Relaxed structures from a DFT study of these cases:
- an O vacancy with added H near the interface of amorphous Al2O3 on amorphous SiO2
- an O vacancy near the interface of amorphous Al2O3 on amorphous SiO2

They can include metastable forms and reference structures, such as a clean host or a free molecule. Learned potentials proposed many of the starting structures, and made any amorphous part.

A periodic cell (Al52HO147Si35, charge -1), relaxed in HSE06:
235
Lattice="11 0 0 0 11 0 0 0 24.3453" pbc="T T T"
Al 2.363 8.408 0.079
Al 5.341 0.989 0.153
Al 2.478 2.887 0.17
O 2.851 6.324 0.245
Si 7.093 7.407 0.273
O 1.018 1.933 0.373
Si 8.855 5.141 0.428
O 4.168 8.697 0.388
O 4.06 2.147 0.523
Al 5.952 4.82 0.608
O 2.367 10.281 0.619
Al 0.858 0.197 0.778
Al 10.485 2.787 0.857
O 7.603 4.343 1.144
O 9.421 1.507 1.191
O 6.033 6.539 1.2
Al 9.812 7.753 1.267
O 8.055 8.3 1.269
O 9.521 6.024 1.645
Al 3.82 9.997 1.647
O 1.846 7.991 1.723
O 5.121 0.181 1.755
O 2.609 3.666 1.786
Al 2.361 6.312 1.975
O 5.402 4.095 2.091
Al 4.143 2.933 2.205
O 10.894 3.521 2.4
O 0.611 10.84 2.522
Al 8.489 1.253 2.587
O 10.499 8.521 2.625
O 7.471 10.827 2.797
O 1.153 5.509 2.937
Al 7.375 9.086 2.862
Al 1.244 9.17 2.918
Al 7.104 4.101 3.012
Al 10.295 5.124 2.991
Al 5.408 6.769 2.951
O 5.764 8.46 2.953
O 7.066 2.26 3.102
Al 1.486 3.668 3.216
O 3.663 6.423 3.214
O 3.056 9.85 3.211
Al 5.909 0.85 3.29
O 4.404 1.97 3.641
O 8.736 4.372 3.673
Al 0.315 0.852 3.939
O 1.645 1.976 3.893
O 6.355 5.601 3.927
O 9.597 1.339 3.968
O 8.357 8.37 4.095
O 10.139 6.255 4.307
O 2.751 4.053 4.425
Al 10.175 7.98 4.355
O 0.977 8.508 4.543
Al 3.86 10.247 4.723
O 5.538 10.816 4.708
Al 3.031 5.726 4.824
Al 3.14 2.312 4.988
Al 9.118 5.178 5.341
Al 9.416 2.365 5.405
O 10.869 3.33 5.365
O 0.251 10.867 5.456
O 2.978 0.506 5.598
O 3.563 8.773 5.657
O 4.422 5.674 5.824
Al 6.227 5.925 5.777
Al 7.878 8.205 5.823
O 8.376 3.63 6.037
O 7.999 6.378 6.003
Al 1.872 8.284 6.011
O 6.094 7.714 6.139
O 7.977 10.034 6.107
O 2.017 6.55 6.152
O 9.823 8.348 6.164
Al 6.503 0.005 6.266
Al 9.695 10.416 6.448
Al 1.593 0.117 6.603
O 6.577 1.648 6.611
O 3.534 2.931 6.648
O 9.511 1.227 6.721
O 10.293 5.475 6.698
Al 4.738 8.489 6.937
Al 10.998 3.934 6.987
O 6.113 4.554 6.988
Al 7.133 3.148 7.155
Al 4.361 4.499 7.26
O 5.628 9.944 7.297
O 1.715 9.493 7.371
O 1.571 4.211 7.629
Al 9.798 6.895 7.611
O 1.281 1.453 7.676
Al 1.856 5.908 7.922
Al 2.542 2.791 8.219
O 10.168 10.504 8.176
Al 10.533 1.33 8.316
O 10.141 3.115 8.327
O 3.58 5.814 8.332
O 0.484 7.009 8.378
O 8.828 8.163 8.511
O 4.021 8.685 8.573
O 8.792 5.722 8.767
O 7.39 3.322 8.939
O 4.29 3.521 8.91
Al 2.452 9.363 9.043
Al 5.814 9.546 9.05
Al 8.988 9.745 9.236
Al 9.017 4.064 9.329
O 7.382 10.441 9.284
O 5.095 0.089 9.672
O 6.428 7.954 9.742
Al 5.842 3.649 9.801
Al 8.174 7.066 9.762
O 1.919 2.755 9.894
O 2.44 10.888 9.918
O 1.695 5.49 10.038
Al 3.725 5.351 10.128
O 10.853 1.071 10.165
Al 0.57 6.91 10.166
O 1.817 8.216 10.347
O 5.555 5.249 10.395
Al 6.684 0.668 10.472
Al 1.596 1.277 10.79
O 9.949 7.15 10.76
O 8.295 1.276 10.859
O 9.839 4.091 10.863
O 9.55 9.939 10.862
Al 4.04 10.849 11.048
O 5.963 2.418 11.079
O 3.982 6.886 11.062
Si 9.651 0.499 11.193
Al 1.448 4.011 11.191
Al 5.921 6.923 11.208
O 7.718 6.546 11.35
O 3.269 4.176 11.616
Si 2.938 7.991 11.613
O 3.671 9.354 11.794
O 5.812 10.938 11.895
O 3.081 0.989 12.018
O 0.958 2.448 12.165
O 7.674 3.966 12.309
Si 9.226 4.514 12.347
Si 9.259 6.858 12.353
O 0.902 5.126 12.469
Si 6.489 2.965 12.576
O 10.117 0.806 12.707
O 5.85 7.757 12.774
O 2.096 7.456 12.866
H 10.547 7.244 13.002
O 5.314 3.865 13.244
Si 3.711 4.018 13.195
Si 10.775 2.176 13.286
O 8.438 7.948 13.308
O 9.864 3.47 13.434
Si 6.092 0.217 13.46
O 6.841 1.672 13.5
Si 1.672 6.028 13.536
Si 3.245 1.101 13.651
Si 6.949 8.32 13.786
O 3.146 2.684 13.948
O 3.075 5.281 13.975
O 4.64 0.46 14.139
O 6.878 9.963 14.053
O 2.109 0.238 14.397
O 0.163 1.829 14.816
O 0.798 6.29 14.851
O 6.754 7.72 15.285
Si 1.041 0.689 15.524
O 0.205 10.444 16.085
Si 0.035 6.521 16.223
O 10.425 8.013 16.378
O 9.829 5.458 16.458
O 1.832 1.334 16.759
Si 6.785 7.832 16.87
Si 10.689 9.383 17.184
O 7.025 9.412 17.311
O 1.116 6.306 17.395
O 5.395 7.206 17.404
O 7.822 6.76 17.505
O 8.125 1.192 17.568
O 1.65 3.74 17.702
Si 8.837 5.541 17.741
O 8.186 4.03 17.923
O 3.17 8.251 17.949
O 9.405 9.967 17.953
Si 7.931 10.587 18.029
Si 1.849 2.202 18.09
Si 1.812 5.214 18.328
O 3.376 5.633 18.389
Si 4.171 7.055 18.39
O 0.711 9.084 18.389
Si 8.002 2.531 18.548
O 3.281 2.001 18.822
O 9.7 6.066 19.019
Si 2.183 8.992 18.978
O 0.741 1.638 19.155
O 6.524 2.306 19.207
O 2.689 10.482 19.217
O 7.281 10.781 19.515
O 9.051 2.432 19.805
O 1.041 5.184 19.761
Si 3.329 0.782 19.885
O 4.64 7.253 19.94
Si 6.342 0.966 20.122
O 4.835 0.443 20.214
Si 10.605 5.715 20.316
O 2.261 8.14 20.362
Si 0.787 1.391 20.771
O 2.367 1.192 21.148
O 9.63 4.688 21.09
Si 3.565 7.535 21.122
Si 9.576 3.108 21.194
O 10.913 0.158 21.308
O 10.946 6.784 21.443
O 0.109 2.663 21.485
O 6.653 1.329 21.631
O 3.28 6.202 21.973
O 4.224 8.637 22.1
O 9.947 8.97 22.095
O 8.632 2.724 22.437
Si 10.992 7.856 22.637
Si 10.089 10.498 22.551
O 8.624 0.133 22.771
Si 7.712 1.455 22.823
O 1.507 8.317 22.953
O 2.465 4.05 23.282
Si 3.384 5.358 23.343
Si 5.019 9.142 23.377
O 5.113 10.71 23.39
O 6.426 8.345 23.524
O 4.923 4.918 23.616
O 7.967 6.226 23.898
O 10.836 10.507 23.96
O 10.441 7.397 24.079
O 6.862 1.713 24.164
O 9.952 4.15 24.237

A periodic cell (Al52HO147Si35, charge -1), relaxed in HSE06:
235
Lattice="11 0 0 0 11 0 0 0 24.3453" pbc="T T T"
Al 2.366 8.464 0.049
Al 5.364 1 0.124
Al 2.494 2.908 0.134
O 2.882 6.343 0.201
Si 7.111 7.418 0.311
O 1.029 1.962 0.371
Si 8.867 5.142 0.425
O 4.17 8.729 0.351
O 4.067 2.144 0.489
Al 5.973 4.824 0.606
O 2.374 10.319 0.611
Al 0.861 0.23 0.793
Al 10.49 2.79 0.875
O 7.62 4.348 1.149
O 9.445 1.498 1.229
O 6.034 6.541 1.208
Al 9.831 7.762 1.252
O 8.075 8.287 1.319
O 9.555 6.028 1.626
Al 3.83 10.028 1.626
O 5.146 0.199 1.733
O 1.851 8.016 1.683
O 2.641 3.678 1.754
Al 2.382 6.34 1.933
O 5.421 4.074 2.073
Al 4.162 2.913 2.176
O 10.903 3.529 2.414
O 0.611 10.856 2.531
Al 8.507 1.232 2.623
O 10.498 8.522 2.623
O 7.485 10.806 2.832
O 1.171 5.524 2.88
Al 1.247 9.184 2.895
Al 7.114 4.089 3.009
Al 10.314 5.143 2.978
Al 5.417 6.768 2.96
O 5.793 8.448 2.986
Al 7.414 9.058 2.959
O 7.077 2.249 3.1
Al 1.518 3.682 3.166
O 3.665 6.438 3.199
O 3.075 9.873 3.191
Al 5.92 0.844 3.286
O 4.405 1.977 3.635
O 8.746 4.389 3.661
O 1.662 1.988 3.851
O 6.34 5.574 3.927
Al 0.322 0.871 3.965
O 9.592 1.322 4.013
O 8.373 8.329 4.202
O 10.186 6.231 4.329
O 2.727 4.075 4.423
Al 10.185 7.969 4.362
O 1.01 8.508 4.5
Al 3.851 10.272 4.717
O 5.535 10.829 4.712
Al 3.02 5.75 4.809
Al 3.124 2.334 4.98
Al 9.119 5.138 5.324
Al 9.431 2.256 5.51
O 10.915 3.15 5.491
O 0.253 10.877 5.481
O 2.968 0.532 5.6
O 3.546 8.8 5.656
O 4.401 5.67 5.824
Al 6.222 5.913 5.766
O 8.392 3.573 6.042
O 8.005 6.318 5.995
Al 7.911 8.183 6.028
Al 1.841 8.319 5.999
O 8.008 10.04 6.083
O 1.991 6.576 6.152
O 6.084 7.676 6.182
O 9.979 8.345 6.166
Al 6.538 10.995 6.251
Al 9.715 10.312 6.54
Al 1.586 0.149 6.611
O 6.589 1.629 6.652
O 3.488 2.944 6.664
O 10.297 5.4 6.698
O 9.509 1.132 6.837
Al 4.733 8.502 6.919
O 6.092 4.541 6.988
Al 10.969 3.855 7.064
Al 7.129 3.145 7.167
Al 4.333 4.503 7.262
O 5.649 9.948 7.29
O 1.673 9.515 7.371
Al 9.769 6.841 7.558
O 1.532 4.203 7.705
O 1.253 1.419 7.757
Al 1.817 5.914 7.873
O 8.418 8.101 7.984
Al 2.514 2.785 8.261
O 3.533 5.814 8.339
O 10.058 10.355 8.308
Al 10.476 1.24 8.404
O 10.094 3.076 8.417
O 0.414 6.949 8.448
O 3.974 8.758 8.528
O 8.793 5.774 8.779
O 4.256 3.523 8.934
O 7.368 3.35 8.961
Al 2.417 9.393 9.028
Al 5.715 9.569 9.04
Al 8.986 4.106 9.366
Al 7.779 7.127 9.394
Al 8.89 9.456 9.371
O 7.328 10.305 9.437
O 6.155 7.872 9.628
O 5.063 0.111 9.714
Al 5.812 3.614 9.822
O 1.92 2.734 9.954
O 2.423 10.873 9.977
Al 3.687 5.325 10.139
O 1.731 5.452 10.144
O 10.839 1.046 10.221
Al 0.649 6.874 10.23
O 1.881 8.201 10.297
O 5.53 5.216 10.408
Al 6.671 0.61 10.533
Al 1.581 1.254 10.835
O 8.289 1.202 10.924
O 9.757 4.188 10.922
O 9.653 9.889 10.954
O 5.953 2.411 11.121
O 7.722 6.558 11.136
O 3.983 6.848 11.109
Al 4.014 10.837 11.097
Al 5.876 6.876 11.197
Si 9.662 0.454 11.251
Al 1.476 3.971 11.268
O 10.39 7.177 11.32
Si 8.906 7.822 11.375
Si 2.936 7.976 11.6
O 3.276 4.152 11.689
O 3.68 9.324 11.841
O 5.769 10.938 11.955
O 3.07 0.977 12.079
O 0.935 2.396 12.21
O 7.591 4.023 12.35
Si 9.166 4.429 12.418
Si 6.441 2.977 12.62
O 0.877 4.993 12.583
O 10.134 0.72 12.771
O 2.03 7.404 12.789
O 5.954 7.723 12.758
O 8.499 8.327 12.89
H 9.294 5.721 13.06
Si 10.764 2.101 13.335
O 5.276 3.855 13.33
Si 3.675 4.027 13.276
O 9.758 3.317 13.437
Si 6.064 0.246 13.511
O 6.83 1.689 13.534
Si 1.629 6.012 13.538
Si 3.225 1.112 13.708
Si 7.073 8.395 13.681
O 3.094 2.692 14.015
O 3.035 5.305 14.045
O 6.841 9.985 14.098
O 4.628 0.502 14.21
O 2.106 0.231 14.457
O 0.653 6.439 14.736
O 0.154 1.813 14.874
O 7.134 7.71 15.167
Si 1.047 0.688 15.588
Si 10.992 6.566 16.173
O 0.233 10.434 16.153
O 9.821 5.471 16.423
O 10.357 8.036 16.423
O 1.83 1.359 16.811
Si 6.903 7.855 16.751
O 5.421 7.35 17.185
O 7.145 9.431 17.204
Si 10.708 9.375 17.248
O 1.161 6.334 17.251
O 7.794 6.735 17.512
O 8.182 1.201 17.558
O 1.742 3.801 17.672
Si 8.851 5.546 17.724
O 8.216 4.034 17.919
O 3.26 8.401 17.926
Si 7.983 10.597 18.009
Si 1.889 2.271 18.111
O 9.466 9.993 18.054
Si 1.882 5.303 18.232
O 3.438 5.758 18.241
Si 4.259 7.168 18.264
O 0.753 9.01 18.411
Si 8.035 2.534 18.541
O 3.323 2.039 18.827
O 9.745 6.103 18.966
Si 2.233 9.031 18.993
O 0.776 1.778 19.203
O 6.551 2.296 19.182
O 2.605 10.553 19.282
O 7.264 10.759 19.463
O 1.125 5.311 19.676
O 9.078 2.445 19.801
O 4.753 7.278 19.824
Si 3.34 0.831 19.904
Si 6.349 0.95 20.086
O 4.84 0.427 20.177
Si 10.674 5.78 20.255
O 2.379 8.132 20.334
Si 0.827 1.444 20.804
O 9.738 4.719 21.024
Si 3.703 7.521 21.048
O 2.417 1.3 21.175
Si 9.579 3.154 21.183
O 0.034 0.137 21.288
O 10.968 6.857 21.389
O 6.665 1.294 21.598
O 0.066 2.634 21.574
O 3.395 6.2 21.913
O 4.348 8.615 22.044
O 9.942 9.02 22.096
O 8.528 2.874 22.37
Si 10.151 10.549 22.53
Si 0 7.901 22.612
O 8.735 0.289 22.71
Si 7.72 1.531 22.774
O 1.518 8.36 22.92
O 2.499 4.074 23.244
Si 3.432 5.375 23.308
Si 5.06 9.153 23.359
O 5.129 10.723 23.36
O 4.961 4.918 23.603
O 6.471 8.38 23.567
O 7.976 6.238 23.913
O 10.865 10.532 23.956
O 6.875 1.742 24.124
O 10.452 7.423 24.052
O 9.953 4.136 24.233
